Calculated properties

Zn2CdHg3S3Te3 (Cm) / DFT-PBEsol / highest Γ-point phonon frequency of the simulation cell 294.9 cm^-1 / excess enthalpy over a mechanical mixture of R3m CdHgSTe and R3m ZnHgSTe -0.633 meV atom⁻¹
AlN (F-43m) / DFT-PBE / highest Γ-point phonon frequency of the simulation cell 697.9 cm^-1
Al2GaPSb2 (I-4m2) / PET-MAD-S 1.6 (machine-learned potential) / highest Γ-point phonon frequency of the simulation cell 378.7 cm^-1
InAl3As3P (Cm) / PET-OMAD-S (machine-learned potential) / highest Γ-point phonon frequency of the simulation cell 405.9 cm^-1 / excess enthalpy over a mechanical mixture of I4̄2m InAl₃P₄ and I4̄2m InAl₃As₄ 1.591 meV atom⁻¹
YAl₄N₅ (#71) / PET-MAD-S 1.6 (machine-learned potential) / highest Γ-point phonon frequency of the simulation cell 820.3 cm^-1
PbSnSe₂ (#25) / DFT-r2SCAN / highest Γ-point phonon frequency of the simulation cell 136.1 cm^-1
ZrTiO4 (I41/amd) / DFT-PBE / highest Γ-point phonon frequency of the simulation cell 875.5 cm^-1
LuScS2 (P4/mmm) / MACE-MPA-0 (machine-learned potential) / highest Γ-point phonon frequency of the simulation cell 287.4 cm^-1 / excess enthalpy over a mechanical mixture of Fm3̄m ScS and Fm3̄m LuS 13.51 meV atom⁻¹
Ti3Ni3BSi2 (P-62m) / MACE-MPA-0 (machine-learned potential) / highest Γ-point phonon frequency of the simulation cell 512.7 cm^-1
TaPb2SiGe4 (P-42m) / DFT-PBE / highest Γ-point phonon frequency of the simulation cell 335.1 cm^-1 / isotropic shear modulus μ (Hill approximation) 13.50 GPa / VRH-averaged elastic modulus E 37.18 GPa
Li₄AgAuF₁₀ (#38) / DFT-PBE / highest Γ-point phonon frequency of the simulation cell 629.1 cm^-1
Pb₂LaPO₆ (#225) / MACE-MPA-0 (machine-learned potential) / highest Γ-point phonon frequency of the simulation cell 728.6 cm^-1
LaScTa₂O₈ (#21) / DFT-PBEsol / highest Γ-point phonon frequency of the simulation cell 909.9 cm^-1
Si₇Ge (#215) / DFT-PBE / highest Γ-point phonon frequency of the simulation cell 490.7 cm^-1 / alloy formation energy referenced to the Fd3̄m phases of silicon and germanium 9.648 meV atom⁻¹
SiGe₃ (#115) / optB88-vdW / highest Γ-point phonon frequency of the simulation cell 374.1 cm^-1 / alloy formation energy referenced to the Fd3̄m phases of germanium and silicon 28.33 meV atom⁻¹
BaPbLaPO₆ (#216) / MACE-MPA-0 (machine-learned potential) / highest Γ-point phonon frequency of the simulation cell 696.7 cm^-1
cubic perovskite CsMgF₃ / vdW-DF-C09 / highest Γ-point phonon frequency of the simulation cell 404.8 cm^-1
WTeCrMoO12 (P4) / PET-MAD-S 1.6 (machine-learned potential) / highest Γ-point phonon frequency of the simulation cell 1057 cm^-1
BaSrTi₂O₆ (#160) / rigid-ion Morse (force field) (remark: doubtful: this method may have relaxed the cell to another structure than the given one) / highest Γ-point phonon frequency of the simulation cell 814.3 cm^-1
Mo₂WO₉ (#164) / DFT-PBEsol / highest Γ-point phonon frequency of the simulation cell 1012 cm^-1
Sn₃GeHfSiN₈ (#6) / PET-OMat-S (machine-learned potential) / highest Γ-point phonon frequency of the simulation cell 906.4 cm^-1
CaRuO₃ (#140) / MACE-MPA-0 (machine-learned potential) / highest Γ-point phonon frequency of the simulation cell 661.3 cm^-1
Nb₆AlAu (#200) / DFT-PBEsol / highest Γ-point phonon frequency of the simulation cell 291.1 cm^-1
SrPtSb3 (Fmm2) / MACE-MPA-0 (machine-learned potential) / highest Γ-point phonon frequency of the simulation cell 139.7 cm^-1
CuAgBr₂ (#115) / vdW-DF-cx / highest Γ-point phonon frequency of the simulation cell 172.0 cm^-1
Cd₂HfSiO₆ (#8) / MACE-MPA-0 (machine-learned potential) / highest Γ-point phonon frequency of the simulation cell 796.6 cm^-1
Sc₆Y₃GaN₁₀ (#38) / PET-MAD-S 1.6 (machine-learned potential) / highest Γ-point phonon frequency of the simulation cell 629.1 cm^-1
Ti3Co (Pm-3m) / PET-OMat-S (machine-learned potential) / highest Γ-point phonon frequency of the simulation cell 288.3 cm^-1
Ca₁₂Si₃GeO₄ (#25) / SevenNet-0+D3(BJ) (machine-learned potential) / highest Γ-point phonon frequency of the simulation cell 365.5 cm^-1 / excess enthalpy over a mechanical mixture of Imma Ca₃SiO and Imma Ca₃GeO -1.145 meV atom⁻¹
PbBr₂, free-standing 2D crystal / PET-OMat-S (machine-learned potential) / highest Γ-point phonon frequency of the simulation cell 133.1 cm^-1
MgHg3S2O2 (P3m1) / DFT-PBEsol / highest Γ-point phonon frequency of the simulation cell 411.7 cm^-1
A15 Nb₃Pb / DFT-PBEsol / highest Γ-point phonon frequency of the simulation cell 188.4 cm^-1